Simulation summary

Compound & Space group & Case & Theory & Surface energy [J/m2] \\
\hline
Sc3FeC4 & Immm & (001) surface, ending in Sc over 2 C & r2SCAN & 1.9 \\
La₂Sc₂O₅(110) surface & Imma, No. 74 & terminated by half a plane of ScO over LaO & r2SCAN & 1.2 \\